First-principles data

When stannous fluoride (C2/m) is calculated with GW (G0W0@r2SCAN), the computed band gap Eg is 3.6 eV.
We ran HSE06 on Hg5S2SeTe2 (C2/m) (on the lattice of Sn5S2SeTe2) and found that its computed band gap Eg is 0.0 eV.
When Br6In2Pb (R3) is calculated with DD-r2SCANH+SOC, the computed band gap Eg is 3.5 eV.
We ran LAK on MnPd2Pb (Fm-3m) (+2.4% biaxial strain in the (001) plane, other dimensions held) and found that its computed band gap Eg is 0.0 eV.